stibnite Sb2S3 (Pnma), Ca on Sb's site, on the 4c site with 6 S neighbours at a mean 2.84 Å by HSE06 -> nearest-neighbour distance d_NN of Ca (neighbour: S), charge +1 2.79 Å, off-centre displacement of the Ca atom at charge +1 0.71 Å, nearest-neighbour distance d_NN of Ca (neighbour: S), charge -1 2.82 Å, off-centre displacement of the Ca atom at charge -1 0.40 Å